DFT results

a-SiO2 slab with 4.1 surface OH per nm², tetrakis(dimethylamido)hafnium adsorbed on a full inhibitor layer of trimethoxy(phenyl)silane (bound by SiPh(OMe)3 + H* → SiC8H11O2* + CH4O; 2.1 per nm²), less one molecule per cell,, 1.45 nm² cell by optB88-vdW//r2SCAN+rVV10 (remark: not checked against measurements; one patch of a glass that a learned potential made; the reference layer relaxed to a lower form; the slab has a lower form) → molecular adsorption energy (negative if bound) -1.36 eV
clean (110)-oriented RuAl surface, surface Ru atom (bonded to 6 Al and 4 Ru, and to 2 C of the adsorbate; 0.2 Å above the adsorbate-free surface's top heavy atom; one of 2 alike) beside intact adsorbed aniline, coverage 1.00 per nm² by r2SCAN ΔSCF on r2SCAN+rVV10 geometries (remark: its lab check passed, but had no case like this; its calibration, in a metal, may not carry over) → core-level Ru 3d5/2 binding energy (from the Fermi level, calibrated to one measured line) 278.88 eV
zinc-blende InAs [F-43m], Si on As's site by HSE06 (remark: this method missed its lab check) → highest stable charge 0.00 e, lowest stable charge -1 e
gas-phase dissociation SnHMe → SnMe + H by B2GP-PLYP-D3(BJ)//ωB97X-D3(BJ) (remark: not checked against measurements) → bond dissociation energy at 0 K 2.50 eV